First-principles data

- InPdPt (C2/m, #12), +5.4% [010]/[001] shear strain: HSE06 DOS near E<sub>F</sub> (about ±0.2 eV) 0.247 states/eV per atom, energy relative to the unstrained structure 9.997 meV atom⁻¹, τ 3.596 GPa
- SnB<sub>2</sub>TiSe<sub>6</sub> (R-3, #148): PBEsol formation energy -0.32 eV per atom
- SnCaAu<sub>2</sub>S<sub>3</sub>Te (Cm, #8): PET-MAD-S 1.6 (machine-learned potential) softest optical mode frequency at q = 0 (negative if unstable) 39.20 cm^-1
- B3As2Sb (P3m1): PBEsol θ<sub>D</sub> from the mean sound velocity 582.1 K